First-principles data

Ti2Mo4CoAl in R-3m / r2SCAN / heat of formation: -0.17 eV per atom
Na₇EuBe₈SiO₄(AsO₄)₇ in C2, No. 5 / PBE0 / heat of formation: -2.12 eV per atom